Calculated properties

cubic InP (#216), As_In substitutional defect at a 30° Shockley partial with In core, Burgers vector 1/6⟨112⟩, line along ⟨110⟩, glide plane (111), core structure: glide set, with its core atoms paired along the line, one defect per 16.7 Å of line; r²SCAN; distance from As to its nearest atom (in the bulk, charge +1): 2.47 Å; Löwdin charge of As (in the bulk, charge +1): 0.35 e; Hirshfeld moment of As (in the bulk, charge +1): 0.09 μB
cubic Si (#227), arsenic on the silicon site at the undissociated screw dislocation, Burgers vector 1/2⟨110⟩, line along ⟨110⟩, core structure: glide set, reconstructed with a double period, one defect per 15.4 Å of line; r²SCAN; distance from As to its nearest atom (at the core, charge +1): 2.38 Å; Löwdin charge of As (at the core, charge +1): 0.03 e; distance of its best site from the core's centre (charge +1): 2.9 Å; excess Voronoi volume of its best site in the clean core (charge +1): -0.7 %
ZnSe (F-43m), As on Se's site at the Zn core of the 30° Shockley partial, Burgers vector 1/6⟨112⟩, line along ⟨110⟩, glide plane (111), core structure: glide set, unreconstructed, one defect per 16.0 Å of line; r²SCAN; distance from As to its nearest atom (in the bulk, charge -1): 2.36 Å; Löwdin charge of As (in the bulk, charge -1): -1.46 e